Relaxed structures from a DFT study of the aqueous oxidation of the Si-H bond of Si(SiH3)(CH3)(OH)-H (a cluster model of silicon with carbon) by peracetic acid; 3 further explicit waters

They can include metastable forms and fragments. Learned potentials proposed many of the starting structures.

An intermediate (3 C, 18 H, 7 O and 2 Si atoms, singlet), relaxed in B3LYP-D4 in a continuum of water:
30
pbc="F F F"
C 0.796 -2.289 1.064
Si 1.004 -0.591 0.282
O 2.698 -0.745 -0.297
Si 0.011 -0.406 -1.866
H 1.449 0.566 1.112
O -0.669 0.122 1.088
O -1.873 -0.488 0.581
C -2.634 -1.055 1.529
C -3.851 -1.695 0.923
O -2.36 -1.048 2.714
O -0.618 2.682 0.39
O 1.285 3.163 -1.163
O 3.293 1.676 -1.147
H 1.344 -3.05 0.486
H 1.212 -2.283 2.087
H -0.257 -2.596 1.129
H 2.868 -1.453 -0.938
H -0.809 -1.609 -2.2
H 1.034 -0.305 -2.949
H -0.889 0.771 -2.032
H 3.971 2.038 -0.555
H -3.942 -1.481 -0.149
H -3.777 -2.783 1.076
H -4.743 -1.336 1.459
H -0.524 3.193 1.21
H -0.689 1.721 0.674
H 0.505 2.919 -0.487
H 0.921 3.135 -2.065
H 3.131 0.729 -0.837
H 2.114 2.5 -1.12

An intermediate (3 C, 18 H, 7 O and 2 Si atoms, singlet), relaxed in B3LYP-D4 in a continuum of water:
30
pbc="F F F"
C 1.537 0.463 0.205
Si -0.16 -0.099 0.754
O 0.347 0.789 2.813
Si -0.305 -2.097 1.972
H -1.229 0.905 0.939
O -0.936 -0.547 -0.802
O -0.188 -1.578 -1.474
C -0.962 -2.627 -1.842
C -0.126 -3.672 -2.518
O -2.153 -2.689 -1.627
O -0.241 3.761 -0.437
O -0.774 1.801 -2.315
O 0.121 3.4 2.255
H 1.793 0.024 -0.771
H 1.555 1.56 0.105
H 2.309 0.173 0.933
H 0.918 3.913 2.458
H -1.496 -2.069 2.864
H -0.429 -3.289 1.091
H 0.902 -2.281 2.823
H -0.849 0.923 -1.881
H 0.88 -3.306 -2.759
H -0.049 -4.534 -1.836
H -0.644 -4.001 -3.43
H -0.008 3.5 1.278
H -0.917 4.436 -0.603
H -0.436 3.039 -1.085
H -0.015 1.72 -2.911
H 1.245 0.607 3.133
H 0.311 1.777 2.669
